DFT results

Crystal  Space group  Method  Atomic volume [A^3/atom]
HfWO5  #107  PET-OMAD-S+D3(BJ) (machine-learned potential)  19.0